DFT results

When Rb₂H₃PO₈Se (Pc) is calculated with r2SCAN meta-GGA, the rms displacement at 298 K (O, a) is 0.182 Å, the rms displacement at 298 K (O, b) is 0.156 Å and the rms displacement at 298 K (O, c) is 0.172 Å. We ran r²SCAN+U on melilite-type MnEu₂Si₂O₇ and found that its rms displacement at 298 K (O, c) is 0.092 Å and its rms displacement at 298 K (O, perpendicular to c) is 0.112 Å. We ran r2SCAN meta-GGA on MnHfSi (Pnma) and found that its rms displacement at 298 K (Hf, a) is 0.057 Å, its rms displacement at 298 K (Hf, b) is 0.060 Å, its rms displacement at 298 K (Hf, c) is 0.058 Å, its rms displacement at 298 K (Mn, a) is 0.065 Å, its rms displacement at 298 K (Mn, b) is 0.067 Å and its rms displacement at 298 K (Mn, c) is 0.060 Å. We ran r²SCAN+rVV10 on Sn₂Bi₂Te₅ (P3̄m1) and found that its rms displacement at 298 K (Bi, c) is 0.136 Å, its rms displacement at 298 K (Bi, perpendicular to c) is 0.109 Å, its rms displacement at 298 K (Sn, c) is 0.153 Å, its rms displacement at 298 K (Sn, perpendicular to c) is 0.127 Å, its rms displacement at 298 K (Te, c) is 0.138 Å and its rms displacement at 298 K (Te, perpendicular to c) is 0.108 Å. We ran r2SCAN meta-GGA on Ga₂Ca₅N₄ (Cmce) and found that its rms displacement at 298 K (Ca, a) is 0.092 Å, its rms displacement at 298 K (Ca, b) is 0.088 Å, its rms displacement at 298 K (Ca, c) is 0.087 Å, its rms displacement at 298 K (Ga, a) is 0.106 Å, its rms displacement at 298 K (Ga, b) is 0.072 Å and its rms displacement at 298 K (Ga, c) is 0.075 Å. When Zr2SeS3 (C2/m) is calculated with r²SCAN+rVV10, the rms displacement at 298 K (S, a) is 0.102 Å, the rms displacement at 298 K (S, b) is 0.087 Å and the rms displacement at 298 K (S, c) is 0.097 Å. When K2HfF6 (C2/c) is calculated with r2SCAN meta-GGA, the rms displacement at 298 K (F, a) is 0.125 Å, the rms displacement at 298 K (F, b) is 0.119 Å and the rms displacement at 298 K (F, c) is 0.132 Å. When ScAgBaS₃ (P2₁/m) is calculated with r2SCAN meta-GGA, the rms displacement at 298 K (Ag, a) is 0.167 Å, the rms displacement at 298 K (Ag, b) is 0.133 Å, the rms displacement at 298 K (Ag, c) is 0.113 Å, the rms displacement at 298 K (Ba, a) is 0.111 Å, the rms displacement at 298 K (Ba, b) is 0.088 Å and the rms displacement at 298 K (Ba, c) is 0.109 Å. When ScBi₃S₆ (R3̄) is calculated with r²SCAN+rVV10, the rms displacement at 298 K (Bi, c) is 0.112 Å, the rms displacement at 298 K (Bi, perpendicular to c) is 0.125 Å, the rms displacement at 298 K (Sc, c) is 0.109 Å, the rms displacement at 298 K (Sc, perpendicular to c) is 0.109 Å, the rms displacement at 298 K (S, c) is 0.125 Å and the rms displacement at 298 K (S, perpendicular to c) is 0.118 Å. We ran r²SCAN+U on FeZr3F15 (R-3c) and found that its rms displacement at 298 K (Fe, c) is 0.074 Å, its rms displacement at 298 K (Fe, perpendicular to c) is 0.065 Å, its rms displacement at 298 K (Zr, c) is 0.055 Å, its rms displacement at 298 K (Zr, perpendicular to c) is 0.063 Å, its rms displacement at 298 K (F, c) is 0.101 Å and its rms displacement at 298 K (F, perpendicular to c) is 0.104 Å. When CaSi₂B₂O₈ (P1̄) is calculated with r2SCAN meta-GGA, the rms displacement at 298 K (Ca, a) is 0.073 Å, the rms displacement at 298 K (Ca, b) is 0.074 Å, the rms displacement at 298 K (Ca, c) is 0.131 Å, the rms displacement at 298 K (Si, a) is 0.055 Å, the rms displacement at 298 K (Si, b) is 0.057 Å and the rms displacement at 298 K (Si, c) is 0.052 Å. When PdBaSi₃ (I4mm) is calculated with r2SCAN meta-GGA, the rms displacement at 298 K (Ba, c) is 0.082 Å, the rms displacement at 298 K (Ba, perpendicular to c) is 0.080 Å, the rms displacement at 298 K (Pd, c) is 0.084 Å, the rms displacement at 298 K (Pd, perpendicular to c) is 0.077 Å, the rms displacement at 298 K (Si, c) is 0.088 Å and the rms displacement at 298 K (Si, perpendicular to c) is 0.097 Å. When USb₂O₆ (C2/m) is calculated with r²SCAN+rVV10, the rms displacement at 298 K (O, a) is 0.110 Å, the rms displacement at 298 K (O, b) is 0.093 Å and the rms displacement at 298 K (O, c) is 0.122 Å. When Fe₂Cs₃F₉ (P6₃/mmc) is calculated with r²SCAN+U, the rms displacement at 298 K (Cs, c) is 0.157 Å, the rms displacement at 298 K (Cs, perpendicular to c) is 0.138 Å, the rms displacement at 298 K (Fe, c) is 0.120 Å, the rms displacement at 298 K (Fe, perpendicular to c) is 0.118 Å, the rms displacement at 298 K (F, c) is 0.145 Å and the rms displacement at 298 K (F, perpendicular to c) is 0.149 Å. When Sr5V3O12Cl (P63/m) is calculated with r2SCAN meta-GGA, the rms displacement at 298 K (Cl, c) is 0.144 Å and the rms displacement at 298 K (Cl, perpendicular to c) is 0.118 Å. We ran r2SCAN meta-GGA on BaBiSbO6 (P-31c) and found that its rms displacement at 298 K (O, c) is 0.106 Å and its rms displacement at 298 K (O, perpendicular to c) is 0.100 Å. When Ag2MgSiTe4 (I-42m) is calculated with r²SCAN+rVV10, the rms displacement at 298 K (Ag, c) is 0.184 Å, the rms displacement at 298 K (Ag, perpendicular to c) is 0.188 Å, the rms displacement at 298 K (Mg, c) is 0.169 Å, the rms displacement at 298 K (Mg, perpendicular to c) is 0.145 Å, the rms displacement at 298 K (Si, c) is 0.115 Å and the rms displacement at 298 K (Si, perpendicular to c) is 0.117 Å. When ZnBeTe2 (Pmn21) is calculated with r²SCAN+rVV10, the rms displacement at 298 K (Zn, a) is 0.118 Å, the rms displacement at 298 K (Zn, b) is 0.111 Å, the rms displacement at 298 K (Zn, c) is 0.114 Å, the rms displacement at 298 K (Be, a) is 0.111 Å, the rms displacement at 298 K (Be, b) is 0.111 Å and the rms displacement at 298 K (Be, c) is 0.105 Å. We ran r²SCAN+U on Ni₅O₈ (R3̄m) and found that its rms displacement at 298 K (Ni, c) is 0.068 Å, its rms displacement at 298 K (Ni, perpendicular to c) is 0.055 Å, its rms displacement at 298 K (O, c) is 0.073 Å and its rms displacement at 298 K (O, perpendicular to c) is 0.065 Å. When brucite-type CdO₂H₂ is calculated with r²SCAN+rVV10, the rms displacement at 298 K (Cd, c) is 0.125 Å, the rms displacement at 298 K (Cd, perpendicular to c) is 0.089 Å, the rms displacement at 298 K (O, c) is 0.108 Å, the rms displacement at 298 K (O, perpendicular to c) is 0.106 Å, the rms displacement at 298 K (H, c) is 0.125 Å and the rms displacement at 298 K (H, perpendicular to c) is 0.225 Å. When V₃Ca₂O₈ (P6₃) is calculated with r²SCAN+U, the rms displacement at 298 K (Ca, c) is 0.083 Å, the rms displacement at 298 K (Ca, perpendicular to c) is 0.090 Å, the rms displacement at 298 K (V, c) is 0.089 Å, the rms displacement at 298 K (V, perpendicular to c) is 0.078 Å, the rms displacement at 298 K (O, c) is 0.093 Å and the rms displacement at 298 K (O, perpendicular to c) is 0.086 Å. We ran r²SCAN+rVV10 on MnTa2S6 (C2/m) and found that its rms displacement at 298 K (Mn, a) is 0.108 Å, its rms displacement at 298 K (Mn, b) is 0.109 Å, its rms displacement at 298 K (Mn, c) is 0.088 Å, its rms displacement at 298 K (Ta, a) is 0.099 Å, its rms displacement at 298 K (Ta, b) is 0.068 Å and its rms displacement at 298 K (Ta, c) is 0.077 Å. We ran r²SCAN+rVV10 on Ga₂CaTe₄ (Cccm) and found that its rms displacement at 298 K (Ca, a) is 0.160 Å, its rms displacement at 298 K (Ca, b) is 0.138 Å, its rms displacement at 298 K (Ca, c) is 0.130 Å, its rms displacement at 298 K (Ga, a) is 0.096 Å, its rms displacement at 298 K (Ga, b) is 0.121 Å and its rms displacement at 298 K (Ga, c) is 0.122 Å. We ran r²SCAN+U on Mn₄Ho₈Ba₅O₂₁ (I4/m) and found that its rms displacement at 298 K (Ba, c) is 0.083 Å, its rms displacement at 298 K (Ba, perpendicular to c) is 0.087 Å, its rms displacement at 298 K (Ho, c) is 0.063 Å, its rms displacement at 298 K (Ho, perpendicular to c) is 0.063 Å, its rms displacement at 298 K (Mn, c) is 0.069 Å and its rms displacement at 298 K (Mn, perpendicular to c) is 0.072 Å.